First-principles data

Compound; Symmetry; System; Theory; Remark; Result
rhombohedral LaAlO3; -; magnesium dopant on an aluminum site (Mg_Al), chemical potentials referenced to the elemental phases; r2SCAN with HSE06 band edges; not checked against measurements; "formation energy with the Fermi level at midgap 1.91 eV; energetically most favorable charge state, Fermi level halfway between VBM and CBM -1 e"
complex between the products HfH3I and HI of the gas-phase HfH2I2 + H2 protolysis; -; multiplicity: singlet; PW6B95-D3(BJ)//ωB97X-D3(BJ); not checked against measurements; relative enthalpy ΔH at 298 K (isolated reactants taken as zero) 159.9 kJ mol⁻¹
Si; Fd-3m, No. 227; titanium on the silicon site at the undissociated screw dislocation, Burgers vector 1/2⟨110⟩, line along ⟨110⟩, core structure: glide set, reconstructed with a double period, one defect per 15.4 Å of line; r2SCAN; -; "nearest-neighbor distance of Ti in bulk, q = 0 2.50 angstrom; Löwdin charge of Ti in the bulk, charge state 0 0.92 e; ΔV_rel (bulk, q = 0) 9.2 Å^3"
rutile SnO2; P4_2/mnm, No. 136; nitrogen dopant on an oxygen site (N_O), spin magnetic moments of 1 and 0 μB in charge states 0 and -1, respectively; HISS + one-dimensional multiphonon theory with HSE06 coupling; "other routes probably dominate; such values missed their lab check badly, and real capture can be far faster"; direct multiphonon hole capture cross-section at 300 K, charge state -1 2.5e-23 cm²
clean (110) facet of NiAl; -; ordered monolayer of the phosphonic acid C6H7O3P (R-PO(OH)2 → RPO3H* + ½ H2, R = phenyl), packing density 4.33 molecules/nm², 2 per supercell; rev-vdW-DF2; "this kind of calculation missed its lab check; such tilts were far too large"; mean chain tilt from the substrate normal 32 deg
CoAl; Pm-3m, No. 221; phosphorus interstitial defect (P_i), competing low-energy geometry with off-lattice host Co, P coordination: 3 Co + 2 Al, d(P–nearest ideal Co site) = 1.03 Å; RPBE on rescaled r2SCAN geometries; "not checked against measurements; run without spin, though r2SCAN would give the crystal moments; the small cell strains the interstitial, raising its energy"; energy above the r2SCAN ground-state configuration (P coordinated by 4 Co and 4 Al, ZPE not included) 0.20 eV
Ga_Si near the SiO2/Al0.25Ga0.75N polar-face interfaces; -; N-face (000-1) Al0.25Ga0.75N/a-SiO2 interface 2, site 2.0 Å into the SiO2, bonded to 1 N + 3 O; HSE06; "one site in one model; this method missed its lab check"; "ε(0/-1) − E_VBM, Al0.25Ga0.75N 1.21 eV; distance below the Al0.25Ga0.75N CBM of the Fermi level at which charge states 0 and -1 have equal formation energy 2.51 eV; ε(0/-1) − E_VBM, a-SiO2 2.07 eV; E_CBM(a-SiO2) − ε(0/-1) 5.41 eV"
GaN; -; pair made of a beryllium dopant on a gallium site and a vacant gallium site (Be_Ga–Va_Ga), lowest-energy configuration for each charge state; HSE06; not checked against measurements; "hydrostatic strain-induced shift in formation energy for charge state q = -2 at ΔV/V = -1.5%, with EF at the valence band maximum -68 meV; hydrostatic strain-induced shift in formation energy for charge state q = -2 at ΔV/V = +1.5%, with EF at the valence band maximum 43 meV; change in defect formation energy at -2% biaxial strain in the (001) plane for charge state -2, with the Fermi level at the VBM -343 meV; change in defect formation energy at +2% biaxial strain in the (001) plane for charge state -2, with the Fermi level at the VBM -142 meV; strain-induced shift in formation energy for the lowest-energy defect orientation, uniaxial stress along [100], -1% strain, q = -2, EF = E_VBM -134 meV; strain-induced shift in formation energy for the lowest-energy defect orientation, uniaxial stress along [100], +1% strain, q = -2, EF = E_VBM -60 meV"
reaction Al(CH3CH(CH2)CH3)3F* + ZrF3* → Al(CH3CH(CH2)CH3)2F* + Zr(CH3CH(CH2)CH3)F3* on Al-terminated D023-ZrAl3(110); -; -; optB88-vdW//rev-vdW-DF2; "the same calculation in rev-vdW-DF2 missed its lab check; the barrier may be too low, as DFT didn't follow the whole path"; activation energy relative to the separately adsorbed reactants 0.25 eV
amorphous Ga-Zn oxide (Ga:Zn = 2:1); -; "Ga atom (bonded to 5 O; 3.68 Å from the defect) at an O vacancy (charge 0; the missing O was bonded to 2 Ga and 1 Zn; nearest metals Ga at 1.4 Å, Zn at 1.7 Å, Ga at 1.8 Å, Zn at 3.3 Å and Ga at 3.5 Å)"; HSE06 on r2SCAN geometries; "such values missed their lab check; a learned potential made the glass"; NQCC C_Q for Ga-71 -10.3 MHz
α-Al2O3(0001) covered by 15.3 bridging OH groups per nm²; -; one impact of a neutral 25 eV Ar atom, θi = 0°, aimed at a spot 0.1 Å from the highest-lying Al atom, trajectory line 1.63 Å from H lying 0.8 Å above the top and 1.67 Å from H lying 0.8 Å above the top, T = 0 K, depth counted down from the host's highest atom, negative above it; r2SCAN molecular dynamics; one trajectory, not a mean; "depth of the impinging particle after 67.5 fs of simulation time -0.80 angstrom; depth of the impinging particle after 88.5 fs of simulation time -1.41 angstrom; depth of the impinging particle after 103.5 fs of simulation time -2.06 angstrom; depth of the impinging particle after 117 fs of simulation time -2.73 angstrom; depth of the impinging particle after 129 fs of simulation time -3.33 angstrom; depth of the impinging particle after 141 fs of simulation time -3.93 angstrom"
interstitial H in amorphous In-Sn-O with an In/Sn atomic ratio of 9/1; -; electron chemical potential at the CBM, ½H2 as the reservoir; HSE06; "a learned potential made the glass; not checked against measurements; some of its traps are shallow in r2SCAN, and may ionise in a larger cell"; formation energy spread (1σ) over sites at charge -1 0.54 eV
the aqueous cleavage of the In-O bond of InF2(H2O)-OIn(OH)2(H2O) (a cluster model of In2O3) by F⁻; -; 3 further explicit waters, etchant at 1 mol/L, an alternative to the lowest path found, a path on which the metal first binds the new group; r2SCAN-D4/SMD//B3LYP-D4; "this method missed its lab check; the metal has fewer neighbors than in many solids, so may react far more easily than its film; the metal may hold too few waters; ωB97M-V's barriers on metals are below measured ones; forms with a further bridge, which can be much lower, were left out"; Gibbs free energy barrier at 25 °C (largest rise from the reactants or any preceding minimum) 58.4 kJ mol⁻¹
the gas-phase oxidative addition Ir(C2H4)(acac) + SiH2Cl2 → Ir(SiH2Cl)(C2H4)(acac)Cl; -; acac: acetylacetonate; ωB97X-D3(BJ); -; "Hirshfeld charge of Ir in the first reactant 0.18 e; d(Si–Cl) of the reacting bond in the second reactant 2.04 angstrom; second-reactant Mayer bond order for the Si–Cl bond that undergoes reaction 1.18; charge on the silicon centre in the second reactant by Hirshfeld partitioning 0.35 e"
amorphous InGaO_x (In/Ga = 1/5); -; "O atom (bonded to 3 Ga; to 4 Ga without the defect; 2.92 Å from the defect) at an O vacancy (charge 0; the missing O was bonded to 3 Ga; nearest metals Ga at 1.4 Å, Ga at 1.7 Å, Ga at 2.1 Å, Ga at 3.1 Å and Ga at 3.6 Å)"; r2SCAN; "such values missed their lab check; a learned potential made the glass"; "electric quadrupole coupling constant C_Q of the O-17 nucleus 5.24 MHz; EFG tensor asymmetry 0.37"
GeSe with an amorphous structure; -; reaction Ge-Se + H2 → Ge-H + H-Se of one molecule with one Ge-Se bond, one Ge–Se–Ge linkage of 99° picked for low TS energy, reacting bond 2.53 Å, with 2 Se and 1 Ge on the attacked Ge and 2 Ge on the leaving Se; transition-state theory on r2SCAN+rVV10; "not checked against measurements; a learned potential made the glass; may be several orders of magnitude too high; the highest of 2 saddles; a higher saddle may lie on the way; no tunnelling or back reaction"; "log₁₀ of the elementary-step rate constant in s⁻¹ once the molecule has reached the bond, at 25 °C -1.6; log10 per-bond rate (s⁻¹, equilibrated with 1 bar of gas, 25 °C) -8.0"